Task: estimate the r²SCAN result for a free-standing 0.65 nm diameter [10-10] nanowire of WC (space group P-6m2) (16 atoms per repeat, as W8C8, 300 K, current along the wire) (remark: not checked against measurements; magnetic here, unlike the bulk, perhaps spuriously; functionals differ widely on its moments; gapped, so only thermal carriers conduct and the value is very unsure).
Answer: Sharvin conductance 0.0023 G₀, conductance per unit cross-section in the ballistic limit 0.0005 ×10¹⁵ S/m², area-normalized ballistic conductance relative to bulk 0.0020 and conductivity relative to bulk at the same constant relaxation time 0.0005

Q: What does LC-ωPBE-D3(BJ)/SMD//B3LYP-D4 give for the aqueous MoO2(OH)-OMoO2OH + H2SO4 reaction (Mo–O cleavage, MoO3 cluster model) (3 further explicit waters, etchant at 1 mol/L, its parts already together, a path on which the metal first binds the new group) (remark: this method missed its lab check; rough, as its top isn't a saddle; the metal has fewer neighbors than in many solids, so may react far more easily than its film; the metal may hold too few waters; ωB97M-V's barriers on metals are below measured ones; forms with a further bridge, which can be much lower, were left out)?
A: The ΔG‡ at 25 °C (maximum rise in G from the reactants or any prior minimum) is 45.5 kJ/mol and the log10 of the pseudo-first-order Eyring rate constant per bond in s⁻¹ at 25 °C and 1 mol/L preassociated etchant is 4.8.

Task: estimate the r²SCAN result for HfO2 (polar orthorhombic Pca2₁) doped with Y on 6.25% of the cation sublattice and charge-balanced by vacancies on 1.56% of O sites (stress-free, one quasi-random Hf30Y2O63 cell, uniform polarization reversal with oxygen crossing the cation planes, through Pbcm) (remark: not checked against measurements).
Answer: switching barrier Eb 176.0 meV per formula unit, energy of the switched state relative to the initial state, with the dopant sites unchanged 3.3 meV per formula unit and half the switched polarization along c 68.5 μC cm⁻²

Q: What does HSE give for a vanadium-on-silicon substitution in α-silicon nitride (space group #159) (on the 6c site with 4 N neighbours at a mean 1.74 Å) (remark: the carriers may be the host's own; a charge may not be stable; this method missed its lab check)?
A: The q_min (lowest stable charge state) is -2 e.